We ran r2SCAN+rVV10 with HSE06 band edges on a film of tetragonal calcium hydride chloride (001) on trigonal samarium oxysulfide (01-11) (remark: 4f levels left out) and found that its valence band offset ΔEv (positive if lower in the substrate) is -0.855 eV and its conduction band offset ΔEc (positive if lower in the substrate) is 0.134 eV.
When a film of cubic lithium bromide (100) on monoclinic zirconium triselenide (001) is calculated with r2SCAN+rVV10 with HSE06 band edges, the valence band offset ΔEv (positive if lower in the substrate) is -1.26 eV and the conduction band offset ΔEc (positive if lower in the substrate) is 3.93 eV.
We ran r2SCAN+rVV10 on the cubic sodium chloride (100)/tetragonal barium peroxide (001) interface, coincidence cell 2 and found that its work of separation per unit area is 0.292 J/m^2, its shortest film–substrate distance is 2.41 Å and its interface dipole is 0.211 eV.
We ran r2SCAN+rVV10 on the hexagonal Ti₃Se₄ (10-10)/cubic magnesium silicide (110) interface (remark: this method failed a lab check: work of separation) and found that its work of separation per unit area is 0.863 J/m^2.
When Fm-3m NaCl(110) on I4/mcm KInTe2(211) is calculated with r2SCAN+rVV10, the work of separation per unit area is 0.360 J/m^2, the shortest film–substrate distance is 2.65 Å and the interface dipole is -0.141 eV.
We ran HSE06 with spin–orbit coupling on the In₀.₅₆₂₅Ga₀.₄₃₇₅As/In₀.₃₇₅Al₀.₆₂₅As₀.₉₃₇₅Sb₀.₀₆₂₅ interface grown on InP(001) and found that its conduction band offset ΔEc (positive if lower in the first layer) is 0.662 eV, its valence band offset ΔEv (positive if lower in the second layer) is 0.222 eV, its calculated Eg(first layer) is 0.601 eV and its calculated Eg(second layer) is 1.49 eV.
We ran r2SCAN+rVV10 on the cubic lithium iodide (110)/orthorhombic CaPtO₃ (110) interface and found that its work of separation per unit area is 1.35 J/m^2, its shortest film–substrate distance is 1.80 Å and its interface dipole is -0.527 eV.
We ran r2SCAN+rVV10 with HSE06 band edges on a rhombohedral Bi₄Se₃ (0001) contact on tetragonal tin dioxide (101), coincidence cell 2 (remark: this method failed a lab check: a barrier's change between two metals on one substrate) and found that its n-type SBH is 0.000221 eV and its p-type SBH is 2.85 eV.
We ran r2SCAN+rVV10 with HSE06 band edges on P42/nmc ZrO2(001) on Pbca HfO2(001), fit 2 and found that its valence band offset ΔEv (positive if lower in the substrate) is -0.254 eV and its conduction band offset ΔEc (positive if lower in the substrate) is -0.571 eV.
We ran HSE06 with spin–orbit coupling on the indium arsenide/In₀.₃₇₅Al₀.₆₂₅P₀.₃₇₅Sb₀.₆₂₅ interface grown on InP(001) and found that its conduction band offset ΔEc (positive if lower in the first layer) is 1.10 eV, its valence band offset ΔEv (positive if lower in the second layer) is -0.161 eV, its calculated Eg(first layer) is 0.319 eV and its calculated Eg(second layer) is 1.26 eV.
When a film of rhombohedral cadmium chloride (0001) on tetragonal tin dioxide (100) is calculated with r2SCAN+rVV10 with HSE06 band edges, the valence band offset ΔEv (positive if lower in the substrate) is 0.178 eV and the conduction band offset ΔEc (positive if lower in the substrate) is 2.19 eV.
When a film of tetragonal strontium hydride chloride (001) on orthorhombic cesium lead bromide (010) is calculated with r2SCAN+rVV10 with HSE06 band edges, the valence band offset ΔEv (positive if lower in the substrate) is -1.24 eV and the conduction band offset ΔEc (positive if lower in the substrate) is 2.13 eV.
We ran r2SCAN+rVV10 on I4/mmm In(110) on F-43m GaP(110), fit 2 and found that its shortest film–substrate distance is 2.56 Å and its interface dipole is -0.825 eV.
We ran r2SCAN+rVV10 on the orthorhombic AlGaN₂ (100) [wurtzite (11-20)]/monoclinic InGa₃N₄ (010) [wurtzite (11-20)] interface and found that its work of separation per unit area is 4.24 J/m^2, its shortest film–substrate distance is 1.87 Å and its interface dipole is -0.117 eV.
We ran r2SCAN+rVV10 on Fm-3m Pt(111) on Immm Na2PtO2(011) (remark: this method failed a lab check: work of separation) and found that its work of separation per unit area is 1.14 J/m^2.
When Im-3m W(111) on Fm-3m Rb2Te(111) is calculated with r2SCAN+rVV10, the shortest film–substrate distance is 2.75 Å and the interface dipole is 3.23 eV.